Simulation summary

Compound	Space group	Case	Theory	Remark	Result
tetragonal ZrMnPt₂	No. 119	(100)-oriented surface, 7.8 Å film	HSE	-	density of electronic states g(E) within roughly 0.2 eV on either side of the Fermi level 0.435 states/eV per atom; spin polarisation near the Fermi level 17.32 %; max. atomic spin moment m_s 4.508 μB
tetragonal copper bismuth oxide	No. 139	(100)-oriented surface, 5.9 Å film	HISS	-	density of electronic states g(E) within roughly 0.2 eV on either side of the Fermi level 0.059 states/eV per atom
rhombohedral Ir₂Cu₃	No. 166	(101̄1)-oriented surface, 4.6 Å film	HISS	-	density of electronic states g(E) within roughly 0.2 eV on either side of the Fermi level 0.543 states/eV per atom
tetragonal La₄YCu₅	No. 123	-	HSE	-	density of electronic states g(E) within roughly 0.2 eV on either side of the Fermi level 0.648 states/eV per atom
tetragonal MnPtCu₂	No. 139	(100)-oriented surface, 3.7 Å film	r²SCAN	doubtful	density of electronic states g(E) within roughly 0.2 eV on either side of the Fermi level 0.349 states/eV per atom; spin polarisation near the Fermi level 4.50 %
MgYTl	-	(10-10) film, about 13 Å thick	GGA-PBEsol	-	density of electronic states g(E) within roughly 0.2 eV on either side of the Fermi level 0.635 states/eV per atom
tetragonal TiW₂CrN₂	No. 99	(110)-oriented surface, 4.2 Å film	GAM	-	density of electronic states g(E) within roughly 0.2 eV on either side of the Fermi level 0.758 states/eV per atom
monoclinic PtNiZn₃	No. 15	(001)-oriented surface, 8.6 Å film	r²SCAN	-	density of electronic states g(E) within roughly 0.2 eV on either side of the Fermi level 0.379 states/eV per atom
MgMnRhPt	-	(110) film, about 9 Å thick, with Li for the outermost Mg	GGA-PBEsol	doubtful	density of electronic states g(E) within roughly 0.2 eV on either side of the Fermi level 0.922 states/eV per atom
tetragonal Cu₄Zn₅	No. 139	(100)-oriented surface, 7.9 Å film	r²SCAN	doubtful	density of electronic states g(E) within roughly 0.2 eV on either side of the Fermi level 0.243 states/eV per atom
rhombohedral RhTeS₂	No. 166	(112̄0)-oriented surface, 8.8 Å film	HSE	-	density of electronic states g(E) within roughly 0.2 eV on either side of the Fermi level 0.220 states/eV per atom
trigonal PdNiAuIn₂	No. 156	-	GGA-PBEsol	-	density of electronic states g(E) within roughly 0.2 eV on either side of the Fermi level 0.446 states/eV per atom; shear modulus (VRH average) 33.64 GPa; Young's modulus (Voigt–Reuss–Hill average) 92.50 GPa; elastic stiffness c11 165.1 GPa; elastic stiffness c12 108.8 GPa; elastic stiffness c13 83.41 GPa